DFT results

At the optB88-vdW//r²SCAN+rVV10 level, aniline adsorbed on a-SiO<sub>2</sub> with a Si-CH<sub>3</sub> coverage of 4.1 nm⁻² (1.45 nm² surface unit cell) (remark: not checked against measurements; one patch of a glass that a learned potential made; the slab may have a lower form) shows a molecular E<sub>ads</sub>, negative for exothermic adsorption of -1.04 eV.
According to r²SCAN+rVV10, acetic acid adsorbed on clean C54-TiSi<sub>2</sub>(001) (1.57 nm² surface unit cell) (remark: not checked against measurements; includes a rearrangement of the surface; the slab has a lower form) has a molecular E<sub>ads</sub>, negative for exothermic adsorption of -2.24 eV.
At the rev-vdW-DF2//r²SCAN+rVV10 level, MoCl5 adsorbed on a full inhibitor layer of diethyl disulfide (bound by Et2S2 → 2 C2H5S*; 2.7 per nm²), less one molecule per cell, on pristine W(110) (1.48 nm² surface unit cell) (remark: not checked against measurements; the inhibitors move aside, over an unknown barrier) shows a molecular E<sub>ads</sub>, negative for exothermic adsorption of -6.20 eV.
At the r²SCAN+rVV10 level, H2 adsorbed on a-TiO<sub>2</sub> (4.1 OH/nm²) bearing O-MoO<sub>2</sub>Cl* from O-H* + MoO<sub>2</sub>Cl<sub>2</sub> → O-MoO<sub>2</sub>Cl* + HCl (1.46 nm² surface unit cell) (remark: not checked against measurements; one patch of a glass that a learned potential made; the precursor's own reaction is doubtful) shows a molecular E<sub>ads</sub>, negative for exothermic adsorption of -0.04 eV.